BEEF-vdW run on TaIr2Ga (P4/mmm, No. 123) finished: formation energy per atom = -0.57 eV per atom
LDA run on full-Heusler Ba2AuSb finished: formation energy per atom = -0.93 eV per atom
HSE06 run on Ga3SeP2 (Immm, No. 71) finished: formation energy per atom = -0.19 eV per atom
PBEsol run on ZrGe2N4 (R3m) (remark: doubtful: two programs disagree under PBEsol) finished: formation energy per atom = -0.48 eV per atom
WC run on In2Ge2Ga2Te3Se3 (Amm2) (remark: doubtful: it includes the strain energy of another functional's geometry) finished: formation energy per atom = -0.28 eV per atom
BEEF-vdW run on Ba2SiS2Se2 (P21/m, No. 11) finished: formation energy per atom = -1.66 eV per atom
rVV10 run on W3S2Se4 (P3m1, No. 156) finished: formation energy per atom = -0.35 eV per atom
r2SCAN run on YCu5Sb (P4/mmm, No. 123) (remark: doubtful: it relaxed to a cell whose proportions differ from the given one's by over 8%) finished: formation energy per atom = 0.15 eV per atom
SevenNet-0 (machine-learned potential) run on LiBaBO3 (C2/m, No. 12) finished: formation energy per atom = -2.58 eV per atom
HSE06 run on zinc sulfide (P42/mnm, No. 136) finished: formation energy per atom = -0.93 eV per atom [experimental value: ZnS (phase not stated): formation enthalpy -206 kJ/mol, or -1.07 eV/atom (298 K)]
PET-OMat-S (machine-learned potential) run on zinc thiogallate (C2/m, No. 12) (remark: doubtful: it includes the strain energy of another functional's geometry) finished: formation energy per atom = -0.64 eV per atom
HSE06 run on ordered LaZnAl2Si0.5Ge0.5 (Amm2, No. 38) finished: formation energy per atom = -0.49 eV per atom